Q: What does r2SCAN give for Sc4Pd2CuZn (R-3m)?
A: The unscreened plasma energy of free electrons is 4.69 eV, the least unscreened plasma energy over polarisations is 4.63 eV, the lowest plasmon is 13.16 eV, the plasmonic quality −ε1/ε2 at 633 nm is 0.62, the sunlight absorbed by an opaque piece is 39 % and the daylight through a 10 nm film is 58 %.

Task: estimate the r2SCAN result for ZrWIr6 (P-6m2).
Answer: nearest neighbours (Ir–Ir) 2.67 Å, nearest neighbours (W–Ir) 2.75 Å and nearest neighbours (Zr–Ir) 2.78 Å

Task: estimate the r2SCAN result for TiVMoPt (F-43m).
Answer: sizes of spin moments (with spin-orbit coupling, V) 1.09 μB, sizes of spin moments (with spin-orbit coupling, Mo) 0.30 μB and net spin moment (with spin-orbit coupling) 0.93 μB per formula unit

Q: What does r2SCAN+rVV10 give for C16H32N6NiO14 (P-1)?
A: The mean Bader basin volume (N) is 11.2 Å³, the mean Bader basin volume (H) is 3.3 Å³, the mean Bader basin volume (Ni) is 8.9 Å³, the mean Bader basin volume (C) is 9.5 Å³ and the mean Bader basin volume (O) is 17.4 Å³.

Q: What does r2SCAN give for Zr<sub>4</sub>SiC<sub>2</sub>S (P-6m2)?
A: The electrons per atom (filled shells, S 3p) is 4.6 and the band centre from the Fermi level (filled shells, S 3p) is -5.17 eV.

Q: What does r2SCAN give for CsBe<sub>2</sub>F<sub>5</sub> (C2)?
A: The formation energy is -3.44 eV/atom.

As measured, Ni2Si (Pnma) has a band gap of 0 eV (metallic, no gap).
Task: estimate the HSE06 result for Ni2Si (Cmcm).
Answer: calculated band gap 0.00 eV

Task: estimate the r2SCAN+rVV10 result for HgPdBr6 (C2/m).
Answer: nearest neighbours (Pd–Br) 2.49 Å and nearest neighbours (Hg–Br) 2.73 Å

Task: estimate the r2SCAN result for NiRh9Pt2 (P4/mmm).
Answer: site moments (Ni) 1.06 μB and site moments (Pt) 0.08 μB

Q: What does r2SCAN+rVV10 give for Sr<sub>5</sub>MnS<sub>6</sub> (C2/m)?
A: The elastic constant (C46) is 7.7 GPa.

Q: What does r2SCAN give for Au5InSb (P4/mmm)?
A: The shear modulus is 16.2 GPa, the Young's modulus is 46.1 GPa, the Poisson ratio is 0.43, the density is 14.3 g/cm³, the hydrostatic bulk modulus is 107 GPa and the universal anisotropy index is 0.41.

Q: What does r2SCAN+rVV10 give for RbTl2Br4 (P2/m)?
A: The calculated least direct gap is 0.27 eV and the calculated band gap with spin-orbit coupling is 0.14 eV.

Q: What does r2SCAN give for Sr<sub>2</sub>In<sub>2</sub>Ga (C2/m)?
A: The unscreened plasma energy of free electrons is 2.75 eV, the least unscreened plasma energy over polarisations is 1.79 eV, the lowest plasmon is 10.79 eV, the sunlight absorbed by an opaque piece is 45 %, the daylight through a 10 nm film is 20 % and the width of hyperbolic range is 0.05 eV.

Task: estimate the r2SCAN result for Mn<sub>4</sub>InSnC<sub>2</sub> (P-6m2).
Answer: formation energy 0.01 eV/atom

Q: What does r2SCAN give for YMgPt<sub>2</sub>Al<sub>2</sub> (P-3m1)?
A: The resistivity times mean free path along worst axis is 12.0 ×10⁻¹⁶ Ω m².

Task: estimate the r2SCAN result for MgTiPd<sub>4</sub>Zn<sub>2</sub> (P4/mmm).
Answer: states at the Fermi level per eV per atom of its element (Ti 3d) 1.71, states at the Fermi level per eV per atom of its element (Pd 4d) 0.20 and states at the Fermi level per eV per atom of its element (Zn 3d) 0.008

Task: estimate the r2SCAN+U result for CaCo<sub>3</sub>V<sub>4</sub>O<sub>12</sub> (P1).
Answer: bulk over shear modulus 2.07, longitudinal sound speed 8.24 km/s, transverse sound speed 4.47 km/s, mean sound speed 4.98 km/s, Debye temperature 690 K and minimum lattice thermal conductivity 2.1 W/(m K)

Task: estimate the r2SCAN result for K<sub>2</sub>Cd<sub>2</sub>Ge<sub>2</sub>O<sub>7</sub> (P-31m).
Answer: formation energy -1.75 eV/atom

Q: What does r2SCAN give for Hf<sub>2</sub>TiZn<sub>5</sub> (I4/mmm)?
A: The unscreened plasma energy of free electrons is 3.37 eV, the least unscreened plasma energy over polarisations is 2.29 eV, the lowest plasmon is 15.29 eV, the plasmonic quality −ε1/ε2 at 633 nm is 0.07, the sunlight absorbed by an opaque piece is 43 % and the daylight through a 10 nm film is 23 %.

Task: estimate the r2SCAN result for Ba<sub>4</sub>Pd<sub>2</sub>Si<sub>21</sub> (Ama2).
Answer: mean Bader basin volume (Ba) 25.7 Å³, mean Bader basin volume (Pd) 23.2 Å³ and mean Bader basin volume (Si) 19.6 Å³

Task: estimate the r2SCAN result for La<sub>5</sub>Ru<sub>2</sub>Au (I4/mcm).
Answer: interband ε2 (3 eV) 14 and interband ε2 (5 eV) 7.4

Task: estimate the r2SCAN result for Sc<sub>2</sub>VB<sub>6</sub> (P6/mmm).
Answer: colour CIELAB (L*) 75, colour CIELAB (a*) -1, colour CIELAB (b*) 4 and colour CIELAB (C*) 5

Q: What does HSE06 give for PrBi (P4/mmm) (remark: 4f levels left out)?
A: The calculated band gap is 0.00 eV.

Q: What does r2SCAN+rVV10 give for Hf<sub>3</sub>SbS<sub>8</sub> (R-3m)?
A: The states at the Fermi level is 0.14 per eV per atom.

Task: estimate the r2SCAN result for KClO4 (Pnma).
Answer: nearest neighbours (Cl–O) 1.44 Å and nearest neighbours (K–O) 2.82 Å

Task: estimate the r2SCAN+rVV10 shifted to the HSE06 gap result for NaSbBr<sub>2</sub>Cl<sub>4</sub> (P4<sub>2</sub>/m).
Answer: refractive index at 589 nm (across c) 1.98 and refractive index at 589 nm (along c) 1.97

Task: estimate the r2SCAN+U result for LiFeF3 (P21/m).
Answer: formation energy -2.75 eV/atom

Q: What does r2SCAN+rVV10 give for Rb2CeSc2S6 (C2/m)?
A: The electrons per atom (filled shells, Rb 4p) is 6.0, the band centre from the valence band top (filled shells, Rb 4p) is -10.05 eV, the electrons per atom (filled shells, Ce 5d) is 2.2, the electrons per atom (filled shells, Ce 4f) is 1.0, the band centre from the valence band top (filled shells, Ce 4f) is -0.61 eV and the electrons per atom (filled shells, Sc 3d) is 1.6.

Q: What does r2SCAN+rVV10 give for Rb2SeCl6 (Fm-3m)?
A: The electrons per atom (filled shells, Rb 4p) is 6.0, the band centre from the valence band top (filled shells, Rb 4p) is -8.81 eV, the electrons per atom (filled shells, Se 4p) is 3.0, the electrons per atom (filled shells, Cl 3p) is 5.4 and the band centre from the valence band top (filled shells, Cl 3p) is -1.63 eV.

Q: What does r2SCAN give for CaYPt2In4 (Amm2)?
A: The colour CIELAB (L*) is 78, the colour CIELAB (a*) is 2, the colour CIELAB (b*) is -1 and the colour CIELAB (C*) is 2.

Q: What does r2SCAN give for Zr2NiCu3Al2 (P3m1)?
A: The states at the Fermi level is 0.35 per eV per atom.

Q: What does r2SCAN+U shifted to the HSE06 gap give for MgCr<sub>2</sub>Ge<sub>4</sub>O<sub>12</sub> (C2)?
A: The refractive index at long wavelengths is 1.82, the electronic permittivity is 3.31, the refractive index at 589 nm is 1.85, the birefringence at long wavelengths is 0.018, the birefringence at 589 nm is 0.020 and the Abbe number is 42.